Calculated properties

(100)-oriented Si substrate (2×1, every dimer atom bonded to one H) relative to an amorphous SiO₂ substrate (4.1 OH/nm²), initial uptake of (1-ethyl-1,4-cyclohexadiene)(ethylbenzene)ruthenium with no inhibitor, precursor partial pressure 10 Pa
functional: transition-state theory on optB88-vdW//r2SCAN+rVV10 (no better than guessing on published processes)
remark: r2SCAN+rVV10 missed its lab check on sticking probabilities; first steps on ideal surfaces, not a film's selectivity; one patch of a glass that a learned potential made; the reference surface relaxed to a lower form; the slab has a lower form; this approach missed its lab check on selectivity; uptake on H-terminated Si is rough; uptake on SiO2 is rough
decadic logarithm of the rate of uptake on H-terminated Si normalised to that on SiO₂ (150 °C): -2.2